Computed values

Calculations on a neutral vacancy on the palladium sublattice (V_Pd) (next to 2 Bi, 8 Pd and 2 Ti) in Bi1 Pd6 Ti1 [No. 123] (32-atom cell, from the pure elements) with r2SCAN yield an E_form of 1.4 eV.

Calculations on a selenium atom occupying a sulfur lattice site (Se_S) (3-fold site) in Hf5 S8 [No. 166] (1 in 16) with PBEsol yield a substitutional energy of 0.5 eV.

With HISS, we obtain for the (11-20) Cd2 Hg1 Mg1 Te4 surface [No. 160] (6.9 Å film) a VBM depth below vacuum of 5.9 eV.

Calculations on Fe2 Pt1 Ta1 [No. 119] with PBEsol yield a formation enthalpy of -0.3 eV atom⁻¹.

With vdW-DF-cx, we obtain for a platinum atom occupying a gold lattice site (Pt_Au) in Au1 Cu4 Sn3 [No. 25] (1 in 4) a mean density of states in a window of roughly ±0.4 eV centred on E_F of 0.408 states/eV per atom.

Calculations on the (11-20) Ga2 Pd2 Sc1 Y1 surface [No. 164] (4.4 Å film) with PBEsol yield a mean density of states in a window of roughly ±0.2 eV centred on E_F of 0.753 states/eV per atom.

With HSE06, we obtain for the (11-20) Al3 Cu3 Pt4 surface [No. 156] (6.2 Å film) a calculated band gap E_g of 0.0 eV.

Calculations on a two-dimensional crystal of Hf1 S4 Sn1 [No. 26] (2 layers) with PET-OMAD-S+D3(BJ) (machine-learned potential) yield an energy of cleavage of 0.6 J m⁻².

With r2SCAN+rVV10, we obtain for a two-dimensional crystal of Mo2 O8 W1 [No. 164] (1 layer) a mean density of states in a window of roughly ±0.2 eV centred on E_F of 0.248 states/eV per atom.

Calculations on the (11-20) Al2 As1 B2 P3 surface [No. 156] (5.3 Å film) with HSE06 yield a calculated band gap E_g of 0.6 eV.

Calculations on the (010) Nb5 Pd1 Ru6 surface [No. 71] (10.1 Å film) with r2SCAN yield a mean density of states in a window of roughly ±0.2 eV centred on E_F of 0.651 states/eV per atom.

With HSE06, we obtain for Al4 Ni1 Pt1 Ru2 [No. 166] a mean density of states in a window of roughly ±0.2 eV centred on E_F of 0.275 states/eV per atom.

Calculations on Ca1 Pb1 Zn1 [No. 186] with PBEsol yield a formation enthalpy of -0.4 eV atom⁻¹.

With PBEsol, we obtain for the (10-10) Cr1 K1 S2 surface [No. 164] (12.4 Å film) a magnetization M of 0.8 Bohr magnetons per atom.

Calculations on the (101) surface of MgZrN2 [I41/amd] (16.0 Å film) with LDA yield a calculated minimum direct band gap of 0.934 eV.

With r2SCAN, we obtain for Ga4 Ge2 S1 Se1 [No. 82] a B_0 of 64 GPa.